DFT results

Q: What does BEEF-vdW on rev-vdW-DF2 geometries give for an ordered monolayer of the alkyne C10H18 (R-C≡CH → RCC* + ½ H2, R = octyl) on bare (110)-oriented molybdenum surface (coverage 4.09 molecules nm⁻², 2 per surface cell) (remark: not checked against measurements)?
A: The grafting energy per molecule from the vapour onto the ungrafted surface (favourable when negative) is -3.48 eV and the work function of the surface without the monolayer is 4.80 eV.